{"formula": "Na2Ba4Ca3MgB6N12", "sg": "Cm", "xc": "DFT (r2SCAN)", "enthalpy of formation [eV/atom]": -1.2}
{"formula": "Hf3Os2Bi2", "sg": "I4/mmm", "xc": "DFT (r2SCAN)", "enthalpy of formation [eV/atom]": -0.5}
{"formula": "CsMoReO7", "sg": "Cmc21", "xc": "r2SCAN+U+rVV10", "enthalpy of formation [eV/atom]": -2.0}
{"formula": "Ga4Ge9P10Te3", "sg": "Pm-3", "xc": "r2SCAN+rVV10", "enthalpy of formation [eV/atom]": -0.1}
{"formula": "K2TaNbO6", "sg": "P4/mmm", "xc": "hybrid DFT (HSE06)", "enthalpy of formation [eV/atom]": -2.7}
{"formula": "GaTi17O36", "sg": "Cmmm", "xc": "DFT (r2SCAN)", "enthalpy of formation [eV/atom]": -3.2}
{"formula": "ZnBeO2", "sg": "I-42d", "xc": "DFT (r2SCAN)", "enthalpy of formation [eV/atom]": -2.3}
{"formula": "MoZn4In7Sn4Sb15Br", "sg": "P1", "xc": "r2SCAN+rVV10", "enthalpy of formation [eV/atom]": -0.1}
{"formula": "Zr4V4Ge3Si", "sg": "P4mm", "xc": "DFT (r2SCAN)", "enthalpy of formation [eV/atom]": -0.8}
{"formula": "NaLi4Ti10B24", "sg": "P6/mmm", "xc": "DFT (r2SCAN)", "enthalpy of formation [eV/atom]": -0.9}
{"formula": "LaCoN", "sg": "P42/mmc", "xc": "DFT (r2SCAN)", "enthalpy of formation [eV/atom]": -0.8}
{"formula": "Li2TeCl6", "sg": "P-31m", "xc": "r2SCAN+rVV10", "enthalpy of formation [eV/atom]": -1.4}
{"formula": "Ti3Cd2B4", "sg": "P-3m1", "xc": "DFT (r2SCAN)", "enthalpy of formation [eV/atom]": -0.8}
{"formula": "Ta2Ir2GeSi", "sg": "P-4m2", "xc": "DFT (r2SCAN)", "enthalpy of formation [eV/atom]": -0.8}
{"formula": "B4AsP3", "sg": "P63mc", "xc": "r2SCAN+rVV10", "enthalpy of formation [eV/atom]": -0.4}
{"formula": "AlSi6C7H", "sg": "P-3m1", "xc": "r2SCAN+rVV10", "enthalpy of formation [eV/atom]": -0.2}
{"formula": "Nd4C3O4", "sg": "P2/m", "xc": "DFT (r2SCAN)", "enthalpy of formation [eV/atom]": -2.2}
{"formula": "CdIn2Se4", "sg": "P4122", "xc": "r2SCAN+rVV10", "enthalpy of formation [eV/atom]": -0.7}
{"formula": "RbAg2AsS4", "sg": "I-42m", "xc": "DFT (r2SCAN)", "enthalpy of formation [eV/atom]": -0.5}
{"formula": "Mg5Zn11O(OH)15F15", "sg": "P1", "xc": "DFT (r2SCAN)", "enthalpy of formation [eV/atom]": -2.0}
{"formula": "Hf5Ni21Pt5Te10", "sg": "I4", "xc": "DFT (r2SCAN)", "enthalpy of formation [eV/atom]": -0.5}
{"formula": "Ti2V3Ru2Cd3", "sg": "P4/mmm", "xc": "DFT (r2SCAN)", "enthalpy of formation [eV/atom]": -0.2}
{"formula": "cubic BaZrO3", "sg": "Pm-3m", "observed": "formation enthalpy -1779.5 kJ/mol (298 K)", "xc": "DFT (r2SCAN)", "enthalpy of formation [eV/atom]": -3.6}
{"formula": "Ca3Al2Si3O12 garnet", "observed": "formation enthalpy -6632.9 kJ/mol (grossular, 298 K)", "xc": "hybrid DFT (HSE06)", "enthalpy of formation [eV/atom]": -3.1}
{"formula": "YB3O6", "sg": "C2/c", "xc": "r2SCAN+rVV10", "enthalpy of formation [eV/atom]": -2.9}
{"formula": "HfSn2O6", "sg": "Pmn21", "xc": "hybrid DFT (HSE06)", "enthalpy of formation [eV/atom]": -2.3}
{"formula": "CsSc4N2Te3", "sg": "P4/mmm", "xc": "DFT (r2SCAN)", "enthalpy of formation [eV/atom]": -1.5}
{"formula": "SrCaY8Th2C15", "sg": "P2/m", "xc": "DFT (PBEsol)", "enthalpy of formation [eV/atom]": -0.3}
{"formula": "Zn2Si5O12", "sg": "P1", "xc": "DFT (r2SCAN)", "enthalpy of formation [eV/atom]": -2.7}
{"formula": "Tl2NbV5O16", "sg": "P21/m", "xc": "DFT (r2SCAN)", "enthalpy of formation [eV/atom]": -2.4}
{"formula": "InAs", "sg": "P42/mnm", "observed": "InAs (F-43m): formation enthalpy -58.6 kJ/mol (298 K)", "xc": "r2SCAN+rVV10", "enthalpy of formation [eV/atom]": -0.3}
{"formula": "Cu4Al4TeS7", "sg": "Amm2", "case": "NM calculation", "xc": "DFT (r2SCAN)", "enthalpy of formation [eV/atom]": -0.9}